Crystal & Symmetry & Case & Functional & Remark & Result \\
\hline
MgCd$_{2}$Y$_{3}$Cu$_{3}$ & Amm2, orthorhombic & - & PBEsol & - & energy of formation -0.29 eV per atom \\
LaNiGa$_{3}$ & I$\bar{4}$m2, tetragonal & (100) facet, 4.2 Å thin film & r²SCAN & - & work function 4.03 eV \\
BaSrTe$_{2}$ & R3m, rhombohedral & neutral barium antisite on the strontium site ($\mathrm{Ba_{Sr}}$), 28-atom cell, chemical potentials of the pure elements & SevenNet-l3i5 (machine-learned potential) & - & defect formation energy -0.09 eV \\
ScPt6Al & P4/mmm & neutral Al-on-Sc antisite, 32-atom cell & r²SCAN+SOC & - & density of states within about 0.4 eV of the Fermi level 0.554 states/eV per atom \\
LaFe$_{2}$C$_{2}$ & Fddd, orthorhombic & (010) facet, 6.4 Å thin film & r²SCAN & - & density of states within about 0.2 eV of the Fermi level 0.636 states/eV per atom \\
SrAgGe$_{3}$ & I4mm, tetragonal & (100) facet, 4.5 Å thin film & PET-OMat-S (machine-learned potential) & - & surface energy 0.50 J/m² \\
Ni$_{3}$CN & Cmcm, orthorhombic & - & BEEF-vdW & - & density of states within about 0.4 eV of the Fermi level 0.620 states/eV per atom \\
Ba$_{2}$AuIn$_{4}$Ge$_{3}$ & C222, orthorhombic & bismuth on the germanium site ($\mathrm{Bi_{Ge}}$) (4-fold site), 1-in-9 replacement & r²SCAN & - & substitution energy 0.03 eV \\
La$_{2}$Rh$_{3}$PtP$_{4}$ & C222, orthorhombic & neutral platinum antisite on the rhodium site ($\mathrm{Pt_{Rh}}$) (4-fold site), 30-atom cell, chemical potentials of the pure elements & r²SCAN+SOC & doubtful: it includes the strain energy of another functional's geometry & defect formation energy 0.13 eV \\
SiSn & P$\bar{3}$m1, trigonal & (10$\bar{1}$0) facet, film thickness: 3.7 Å, termination: H & HSE06 & - & electron affinity 3.01 eV \\
MgCd2HgTe4 & R3m & (11-20) surface, 9.2 Å film & r²SCAN & - & ionization potential 5.54 eV \\
La2Pd4Ge3As & P4mm & neutral As-on-Ge antisite (site 3 of 3), 30-atom cell, from the pure elements & r²SCAN & - & defect formation energy -0.22 eV \\
Mn$_{5}$Si & P4/mmm, tetragonal & (110) facet, 5.8 Å thin film & PBEsol & doubtful & surface energy 2.77 J/m² \\
LiFeCl$_{4}$ & I$\bar{4}$, tetragonal & (100) facet, 8.4 Å thin film & r²SCAN & - & ionization potential 8.15 eV \\
B-type Gd$_{2}$O$_{3}$ & - & calcium on the gadolinium site ($\mathrm{Ca_{Gd}}$) (site 2 of 3), 1-in-12 replacement & r²SCAN & doubtful: it includes the strain energy of another functional's geometry & substitution energy 3.62 eV \\
CaAgRhH6 & F-43m & Na substituting for Ca, 1 in 8 & r²SCAN+rVV10 & doubtful: the moment doesn't fit the electron count, so bands are partly filled on this k-mesh & calculated widest gap near the Fermi level 2.477 eV; calculated gap between filled and empty levels 0.000 eV \\